Calculated properties

Calculations on Rh<sub>3</sub>TaGe<sub>3</sub> (space group P1, #1) with r²SCAN yield an energy above competing phases of 73 meV/atom.

With r²SCAN, we obtain for FeLuBC (space group Pmc2<sub>1</sub>, #26) an energy above competing phases of 173 meV/atom and a states at Fermi level of 0.18 per eV per atom.